Computed values

r²SCAN+rVV10//rev-vdW-DF2 run on the reaction CH3NCH2* → CH3NCH* + H* on Rh(111) (remark: not checked against measurements; the slab's lower magnetic state isn't used) finished: ΔE_rxn (species adsorbed separately) = -0.37 eV
r²SCAN+rVV10 run on bare Ru(0001), reaction CH3S* → CH3* + S* at a full inhibitor layer of methanethiol (bound by MeSH → CH3S* + ½ H2; 6.3 per nm²), 1.57 nm² cell (remark: this method missed its lab check on layers' densities and losses; the products may lie far above their lowest places) finished: E_rxn, adsorbed final state = -0.09 eV
optB88-vdW//rev-vdW-DF2 run on decomposition of adsorbed SiHCH3 to adsorbed CH3 and adsorbed SiH on the Mo(110) surface (remark: not checked against measurements) finished: ΔE_rxn (species adsorbed separately) = -0.02 eV
optB88-vdW//rev-vdW-DF2 run on CHC* dissociation to C2* + H* on the (110) face of the γ phase of TiAl, Al-terminated (remark: not checked against measurements) finished: ΔE_rxn (species adsorbed separately) = 0.14 eV
RPBE//r²SCAN+rVV10 run on Cl-covered Ir(111) (1.0 Cl atoms per nm² on the terrace), etch step *Ir + *Cl → IrCl(g) (the Ir is an adatom, and takes Cl from the terrace), simulation cell with a 1.02 nm² cross-section parallel to the surface (remark: not checked against measurements; its electronic state is in doubt; the open-shell product is less sure) finished: reaction energy to the separated products = 3.45 eV
optB88-vdW//rev-vdW-DF2 run on loss of one Cl atom from adsorbed SiCl2I2 to the Ni/Si-terminated NiSi(111) surface, leaving SiClI2* and Cl* (remark: not checked against measurements) finished: ΔE_rxn (species adsorbed separately) = -1.66 eV
r²SCAN+rVV10//rev-vdW-DF2 run on CH3CH2OH(ads) → CH3CH2O(ads) + H(ads) on the W(110) surface (remark: not checked against measurements) finished: ΔE_rxn (species adsorbed separately) = -1.72 eV
r²SCAN+rVV10 run on clean TiN (100) facet, reaction [C2H6N]* + Ru(EtCp)2 → EtCp* + [C2H6N]Ru(EtCp) (Ru(EtCp)2 = bis(ethylcyclopentadienyl)ruthenium) at a full inhibitor layer of bis(dimethylamino)dimethylsilane (bound by SiMe2(NMe2)2 → SiC4H12N* + C2H6N*; 1.1 per nm²), less one molecule per cell,, cell footprint 1.78 nm² (remark: not checked against measurements; the separated products may be too high) finished: net reaction energy with reactants and products at infinite separation = 2.44 eV
r²SCAN+rVV10//rev-vdW-DF2 run on reaction SiN(CH3)2* + H* → HN(CH3)2* + Si* on Si-terminated hexagonal MoSi2(10-11) (remark: not checked against measurements) finished: ΔE_rxn (species adsorbed separately) = 0.31 eV
rev-vdW-DF2 run on Ru(cyclo[CH2CHCHCHCHCH])* → Ru* + cyclo[CH2CHCHCHCHCH]* on Al-terminated RuAl(100) (remark: this method puts whole depositions too far uphill) finished: ΔE_rxn (species adsorbed separately) = 0.80 eV
rev-vdW-DF2 on r²SCAN+rVV10 geometries run on amorphous SiBCN with 8 at.% H (Si28B24N54C8H10 model), reaction Si-N + H2 → Si-H + H-N of one molecule with one Si-N bond, averaged over 3 representative bonds (remark: the same calculation in r2SCAN+rVV10 missed its lab check on reaction energies; the glass is a bond-switching model; this glass's gap and easiest reactions may be those of defects; many such bonds gave no path; at some sites the attacked bond doesn't fully break) finished: product-state energy with the free molecule plus empty glass as the zero of energy (negative = more stable) = 1.47 eV
rev-vdW-DF2 run on loss of one H atom from adsorbed CH3NH2 to the Al/Co-terminated CoAl(110) surface, leaving CH3NH* and H* (remark: not checked against measurements) finished: ΔE_rxn (species adsorbed separately) = -0.36 eV
r²SCAN+rVV10//rev-vdW-DF2 run on cyclo[C(CH3)(SiCl3)CHCHCHCH]* → cyclo[C(CH3)(SiCl2)CHCHCHCH]* + Cl* on Si-terminated PtSi(011) (b < a < c) (remark: not checked against measurements) finished: ΔE_rxn (species adsorbed separately) = -1.49 eV
r²SCAN on r²SCAN+rVV10 geometries run on organosilicate glass (SiCOH) with two methyl groups to three Si (modelled as Si27C18O45H54), reaction Si-CH3 + HF → Si-F + CH4 of one molecule with one Si-CH3 bond, at one 1.83 Å bond picked for a low transition state, with the attacked Si bonded to 3 O and 1 C, and the leaving C to 3 H and 1 Si at angles of 109°, 110° and 113° to the bond (remark: the same calculation in r2SCAN+rVV10 missed its lab check on reaction energies; the glass is a bond-switching model) finished: ΔEr (free gas + empty glass → reacted glass + free gaseous byproduct, < 0 if favorable) = -1.70 eV
r²SCAN+rVV10 run on otherwise H-covered Si(001)-2×1 with rebonded SB steps, reaction GeH2(g) → GeH2* (addition to dangling bonds; the Ge atom bridges the two sites) at two neighbouring rebonded atoms at a step's foot (bare Si and bare Si), 4.73 nm² cell (remark: not checked against measurements) finished: reaction energy from separated reactants to product = -3.50 eV
optB88-vdW//r²SCAN+rVV10 run on methylated amorphous SiO2 (a model of SiOCH), with 2.8 Si-CH3 and 1.4 OH per nm², reaction [C2H3O2]* + Hf(NMe2)4 → NMe2* + [C2H3O2]Hf(NMe2)3 (Hf(NMe2)4 = tetrakis(dimethylamido)hafnium) at a full inhibitor layer of acetic acid (bound by AcOH + OH* → C2H3O2* + H2O; 0.7 per nm²), 1.45 nm² cell (remark: not checked against measurements; one patch of a glass that a learned potential made; the slab may have a lower form) finished: net reaction energy with reactants and products at infinite separation = -0.80 eV